With r²SCAN+U, we obtain for MgNiO2 (P4/mmm) a Mg RMS displacement per axis at 0 K of 0.047 Å, a Ni RMS displacement per axis at 0 K of 0.037 Å and an O RMS displacement per axis at 0 K of 0.051 Å.

Calculations on PrPS (Pnma) (at 300 K) with DFT-r2SCAN yield a κL of 5.8 W m⁻¹ K⁻¹, an isotopically pure κph of 5.9 W m⁻¹ K⁻¹, a lattice thermal conductivity including grain-boundary scattering (100 nm grains) of 3.8 W m⁻¹ K⁻¹, a thermal diffusivity due to phonons of 3.5 mm²/s, a volumetric heat capacity at constant volume of 1.67 MJ/(m³ K) and an anharmonic linewidth/frequency (heat-capacity-weighted, %) of 0.95.

With DFT-r2SCAN, we obtain for alpha-stannous fluoride (C2/c) an E above hull of 0.0 meV per atom, a cohesion energy of 4.07 eV/atom, a ρ of 4.93 g/cm^3 and a DFT+SOC formation energy of -2.391 eV/atom. When it is measured, the cohesive energy is 3.81 eV per atom (heats of formation), the density is 4.85 g/cm³ (monoclinic) and the formation enthalpy is -648.5 kJ/mol (298.15 K).

Calculations on SrGe4O9 (P321) (at 300 K) with DFT-r2SCAN yield a κL of 1.9 W m⁻¹ K⁻¹, an isotopically pure κph of 2.0 W m⁻¹ K⁻¹, a lattice thermal conductivity including grain-boundary scattering (100 nm grains) of 1.8 W m⁻¹ K⁻¹, a thermal diffusivity due to phonons of 0.83 mm²/s, a volumetric heat capacity at constant volume of 2.33 MJ/(m³ K) and an anharmonic linewidth/frequency (heat-capacity-weighted, %) of 2.0.

With DFT-r2SCAN, we obtain for Cr₄BiAgO₁₄ (I4) a Kurtz–Perry effective second-harmonic generation coefficient dKP of 5.39 pm/V, a maximum SHG coefficient d for parallel pump and harmonic polarizations of 10.2 pm/V and a nonlinear optical Miller delta δM of 0.095 pm/V.

Calculations on SnGeO₄ (I4₁md) with DFT-r2SCAN (remark: signs depend on the cell's orientation) yield a frequency-doubling coefficient d33 of -0.21 pm/V and a frequency-doubling coefficient d31 of 0.06 pm/V.

With DFT-r2SCAN, we obtain for barium indate (Ima2) (at 600 K) a median phonon MFP for thermal transport of 18 nm, a median velocity of the phonons responsible for heat conduction of 2.4 km s⁻¹ and a median lifetime of the phonons responsible for heat conduction of 7.0 ps.

With HSE06+SOC, we obtain for free carriers (electrons) in Cd(H₂PO₃)₂·H₂O (P-1) a Seebeck coefficient α for a doping density of 1e+18/cm³ at 600 K of -674 μV K⁻¹, a Seebeck coefficient α for a doping density of 1e+19/cm³ at 600 K of -476 μV K⁻¹, a Seebeck coefficient α for a doping density of 1e+20/cm³ at 600 K of -278 μV K⁻¹ and a Seebeck coefficient α for a doping density of 1e+21/cm³ at 600 K of -88 μV K⁻¹.

With r²SCAN+U, we obtain for NiGeF₆ (P-31c) (at 600 K) a frequency at which the normalised accumulated lattice thermal conductivity reaches 50% of 65 cm⁻¹ and a frequency at which the normalised accumulated lattice thermal conductivity reaches 90% of 177 cm⁻¹.

Calculations on AgH₃C₅O₃S (P-1) with DFT-HSE06 yield an electronic dielectric constant of 3.21, an index of refraction of 1.79, a linear birefringence of 0.300, a below-gap reflectance of 0.080 and an electronic part of the polarisability (αel) of 14.6 Å³ per formula unit.

Calculations on 4H-ZnS (P63mc) (at 600 K) with DFT-r2SCAN yield a cubic force at classical thermal amplitudes (% of harmonic) of 29, a percent of heat-carrying phonon scattering due to four-phonon processes of 30 and a coherences' conductivity κC as a percentage of total lattice thermal conductivity of 2.

With DFT-r2SCAN, we obtain for scandium fluoride (Pm-3m) a static k value of 7.

Calculations on Hg₂MgSe₃ (Imm2) with r²SCAN+rVV10 yield a Mg–Se nearest-neighbor distance of 2.56 Å and a Hg–Se nearest-neighbor distance of 2.66 Å.

With r²SCAN+rVV10, we obtain for tritin tetroxide (P2₁/c) a mean onsite force constant of the tin atoms of 271 N/m and a mean onsite force constant of the oxygen atoms of 208 N/m.

Calculations on bismuth dioxide (C2/c) (at 600 K) with DFT-r2SCAN yield a phononic part of the thermal conductivity for heat flow along the crystallographic a axis of 2.6 W m⁻¹ K⁻¹, a lattice contribution to the b-axis thermal conductivity of 2.1 W m⁻¹ K⁻¹ and a κ_lat (c axis) of 2.8 W m⁻¹ K⁻¹.

Calculations on SnCdAg₂Te₂Se₂ (Fmm2) with r²SCAN+SOC (remark: The undoped crystal's own electrons and holes change the coefficient by 10 μV/K or more up to 10¹⁹ per cm³ at 300 K, up to 10²⁰ at 600 K and up to 10²⁰ at 900 K, and the second set's often at heavier doping and lower temperature too. Those values, of which some even have their sign reversed, hang on the gap, and on giving electrons and holes the same relaxation time. r2SCAN usually makes a gap too narrow. HSE06 gives these bands a gap of 0.35 eV) yield an intrinsic thermopower at 300 K with a scattering rate proportional to the density of states of -93 μV K⁻¹, an intrinsic thermopower at 600 K with a scattering rate proportional to the density of states of -55 μV K⁻¹ and an intrinsic thermopower at 900 K with a scattering rate proportional to the density of states of -37 μV K⁻¹.